amorphous indium zinc oxide with an atomic In:Zn ratio of 1:5, O atom (bonded to 4 Zn; 2.23 Å from the defect) at an O vacancy holding one H (charge +1; as H on metal; the missing O was bonded to 4 Zn; nearest metals Zn at 1.9 Å, Zn at 2.0 Å, Zn at 2.1 Å, Zn at 3.1 Å and Zn at 3.1 Å); HSE06 on r2SCAN geometries (remark: such values missed their lab check; a learned potential made the glass); ¹⁷O QCC (C_Q) -2.03 MHz
a-InGaZnO (In:Ga:Zn = 1:2:1), O atom (bonded to 1 In and 2 Ga; 2.61 Å from the defect) at an O vacancy with one H 3.9 Å away (charge -1; as H on metal; the missing O was bonded to 1 In, 2 Ga and 1 Zn; the metals nearest to the vacant site are Ga at 1.8 Å, In at 2.0 Å, In at 2.2 Å, Zn at 2.5 Å and In at 3.2 Å); HSE06 on r2SCAN geometries (remark: such values missed their lab check; a learned potential made the glass; the structure isn't a minimum in HSE06; metals trap two of the electrons, and in HSE06 such forms are almost never as stable as charge +1); ¹⁷O QCC (C_Q) 6.48 MHz